Compound & Symmetry & System & Theory & Remark & Result \\
\hline
Cu$_2$AgAu$_4$ & Pbam & - & GGA-PBEsol & - & DOS near E$_F$ (about ±0.4 eV) 0.316 states/eV per atom \\
Sn$_4$Pd$_2$Sb & R$\bar{3}$m & - & HISS & - & DOS near E$_F$ (about ±0.4 eV) 0.394 states/eV per atom \\
Hf$_2$Ge & I4/mcm & In dopant on a Ge site, on 1 of 8 sublattice sites & HISS & - & DOS near E$_F$ (about ±0.4 eV) 0.312 states/eV per atom \\
Heusler NbCo2Al & Fm-3m & Ge substituting for Al, 1 in 8 & optPBE-vdW & - & DOS near E$_F$ (about ±0.4 eV) 0.534 states/eV per atom; net spin magnetic moment per cell 16.91 μB; maximum local spin moment 1.053 μB \\
InGa3Se4 & Pm-3m & - & HISS & - & DOS near E$_F$ (about ±0.4 eV) 0.321 states/eV per atom; frequency of the highest optical mode at Γ in the computed cell 169.4 cm-1 \\
NbZrCN & P3m1 & Hf dopant on a Zr site (site 3 of 3), 8.33% Hf-doped & r²SCAN & - & DOS near E$_F$ (about ±0.4 eV) 0.259 states/eV per atom \\
Al$_4$Y$_3$Ge$_2$ & P31m & As dopant on a Ge site, on 1 of 6 sublattice sites & r²SCAN+SOC & - & DOS near E$_F$ (about ±0.4 eV) 0.396 states/eV per atom \\
GaTi$_2$N & P6$_3$/mmc & Pb dopant on a Ti site, 6.25% Pb-doped & HSE06 & - & DOS near E$_F$ (about ±0.4 eV) 0.322 states/eV per atom \\
PtRhSr$_2$N & P4/mmm & As dopant on a N site, on 1 of 6 sublattice sites & r²SCAN & - & DOS near E$_F$ (about ±0.4 eV) 0.375 states/eV per atom \\
Pd$_9$ZrHf$_2$ & P4/mmm & neutral H interstitial defect, 24-site supercell & optB86b-vdW & doubtful: the average over energy may be far from the value at the Fermi level itself, and can even change the other way & DOS near E$_F$ (about ±0.4 eV) 0.324 states/eV per atom \\
Y$_4$SbAsSe$_2$ & P2/m & Ge dopant on an As site, on 1 of 4 sublattice sites & LDA & - & DOS near E$_F$ (about ±0.4 eV) 0.343 states/eV per atom \\
calcite-type TiBO3 & R-3c & - & GGA-PBEsol & - & DOS near E$_F$ (about ±0.4 eV) 0.514 states/eV per atom; spin polarization ratio near the Fermi energy 97.76 %; maximum local spin moment 0.784 μB \\
Mg5Pd6Sn & P2/m & - & r²SCAN+D3(BJ)+SOC & - & DOS near E$_F$ (about ±0.4 eV) 0.365 states/eV per atom \\
VNb$_2$S$_6$ & P$\bar{3}$1m & - & LDA+SOC & - & DOS near E$_F$ (about ±0.4 eV) 0.605 states/eV per atom; maximum local spin moment 0.825 μB; max. abs. orbital moment on a single atom 0.015 μB \\
A15 IrV$_3$ & - & Sn dopant on a vanadium site, on 1 of 24 sublattice sites & HSE06 & - & DOS near E$_F$ (about ±0.4 eV) 0.424 states/eV per atom \\
SnPtNb$_{14}$ & Cmmm & neutral Pt on the Nb site (site 2 of 6), 32-site supercell & HSE06 & - & DOS near E$_F$ (about ±0.4 eV) 0.710 states/eV per atom \\